First-principles data

ordered Al₀.₂₅In₀.₇₅N (space group P4̄3m, cubic) was studied in PBEsol0 (remark: doubtful: it includes the strain energy of another functional's geometry), where its mixing energy relative to AlN and InN in the F4̄3m structure equals 34.41 meV atom⁻¹.

Within DFT (PBEsol), As₂MgZn₂ (space group P3̄m1, trigonal) is found to have a formation energy from the elements of -0.3 eV/atom.

Within DFT (PBEsol), HgSiSr (space group P6₃/mmc, hexagonal) is found to have a V/N of 25 Å³ per atom.

B19 NiTi (space group Pmma, orthorhombic) was studied in HISS, where its lowest q = 0 optical phonon frequency ν_opt (minus sign if imaginary) equals 97.53 cm^-1.

Cd₂S₃SeZn₂ (space group Cmm2, orthorhombic) was studied in revTPSS (remark: doubtful: it includes the strain energy of another functional's geometry), where its formation energy from the elements equals -0.6 eV/atom.

IrRu₂Si₃ (space group P4/mmm, tetragonal) was studied in DFT (PBEsol), where its lowest q = 0 optical phonon frequency ν_opt (minus sign if imaginary) equals 84.69 cm^-1.

Within PET-OMat-S (machine-learned potential), Al₂Au₃GaSe₆ (space group C2/m, monoclinic) is found to have a V/N of 24 Å³ per atom.

Within r2SCAN meta-GGA, Pb3S2Cl2 (space group C2/m) is found to have a static dielectric constant ε0 of 42.